First-principles data

Calculations on the (010) surface plane of CaPb2Te3 (calcium lead telluride) in Immm (9.6 Å thick film) with DFT-HSE06 yield a calculated lowest direct bandgap of 1.853 eV.
With r2SCAN+D4, we obtain for Ga2Te3Se2 in C2/m (remark: doubtful: the cell and its end members may not have kept one structure) a mixing energy relative to Ga2Se5 and Ga2Te5 in the C2/m structure of 2.068 meV atom⁻¹.